{"compound": "pristine CoSi₂(111) terminated by a complete Si–Co–Si triple layer", "system": "surface Co atom (bonded to 7 Si, and to Cl of the adsorbate; 0.5 Å below the adsorbate-free surface's top heavy atom) beside reacted SiH2Cl2 (split into ClH2Si (on Co and Si) and Cl (on Co and Si)), areal coverage of 0.91 per square nanometer", "method": "r²SCAN+rVV10", "remark": "other products may be lower", "smallest bonded Co–Si distance [Å]": 2.28, "length of the longest cobalt–silicon bond [Å]": 2.37, "bond length between surface Co and adsorbate Cl [Å]": 2.36}